{"formula": "4H-silicon carbide", "case": "Mg interstitial, 4H, q = +2, n_def = 1×10²⁰ cm⁻³, T = 300 K, RTA without phonon-carrier scattering", "xc": "PBEsol (partly with r²SCAN force constants) + T-matrix and Boltzmann transport", "remark": "the same calculation in r2SCAN missed its lab check on dopants that give free carriers; the defect's scattering is probably a little low; from a small supercell, whose images affect the defect strongly", "ν at 50% cumulative κL [THz]": 3.7, "phonon mean free path Λ corresponding to a normalized cumulative thermal conductivity of 50% [nm]": 1000}